Simulation summary

formula & space group & method & remark & alloy formation enthalpy from the R3m parent compounds WNbV2C3 and WNbCr2C3 [meV per atom] \\
\hline
WNbVCrC3 & Pm, No. 6 & HSEsol & doubtful: it includes the strain energy of another functional's geometry & 80.52 \\
W2Nb2VCr3C6 & Pm, No. 6 & HSEsol & doubtful: it includes the strain energy of another functional's geometry & 93.81 \\